When an In atom (bonded to 5 O; 3.61 Å from the defect) at interstitial H (charge +1; as a hydroxyl; nearest metals In at 2.6 Å, In at 2.7 Å, In at 2.7 Å, Ga at 2.9 Å and In at 3.0 Å) in amorphous In-Ga-Zn oxide (In:Ga:Zn = 10:1:1) is calculated with LAK on r2SCAN geometries (remark: such values missed their lab check, which had only other elements; a learned potential made the glass), the ¹¹⁵In quadrupolar coupling constant C_Q is 227 MHz. We ran PBE0-D3(BJ)//ωB97X-D3(BJ) on the gas-phase dissociative electron attachment e⁻ + AsFBr → AsF + Br⁻ (remark: not checked against measurements) and found that its minimum energy thermochemically required for the reaction at 0 K is -0.45 eV.